r²SCAN+rVV10 gives Cr₂Se₂IBr (Pm, monoclinic) a bulk modulus of 31 GPa.
r²SCAN+rVV10 gives CaGa₂As₂ (calcium gallium arsenide) (R3̄m, rhombohedral) a bulk modulus of 64 GPa.
r²SCAN+U gives LiNiMnO₄ (lithium nickel manganese oxide) (Imma, orthorhombic) a bulk modulus of 139 GPa.
r²SCAN+rVV10 predicts that intermetallic NaGaSn₇ (P3₁, trigonal) has a bulk modulus of 42 GPa.
r²SCAN+U gives Zn₂FeScO₅ (zinc iron scandium oxide) (P6₃/mmc, hexagonal) a bulk modulus of 172 GPa.
DFT (r2SCAN) predicts that intermetallic TaReOsAl (F4̄3m, cubic) has a bulk modulus of 276 GPa.
r²SCAN+U gives LuCuO₃ (lutetium copper oxide) (P1̄, triclinic) a bulk modulus of 159 GPa.
DFT (r2SCAN) predicts that intermetallic NbRh₃Bi₁₂ (R3̄, rhombohedral) has a bulk modulus of 72 GPa.